DFT results

At the PBEsol level, tetragonal NiIrY2B2N2 [P-4m2] shows an elastic constant C33 of 418.7 GPa, an elastic constant C44 of 108.5 GPa, an isotropic Poisson ratio (VRH) of 0.277, a longitudinal sound speed in the polycrystalline material of 6.554 km/s, an aggregate shear-wave velocity VS of 3.642 km/s and a ΘD (elastic) of 530.1 K.

At the N12 level, K4OCl2 [I4/mmm] shows an elastic constant C33 of 32.41 GPa, an elastic constant C44 of 8.99 GPa, an isotropic Poisson ratio (VRH) of 0.244, a longitudinal sound speed in the polycrystalline material of 3.943 km/s, an aggregate shear-wave velocity VS of 2.293 km/s and a ΘD (elastic) of 245.3 K.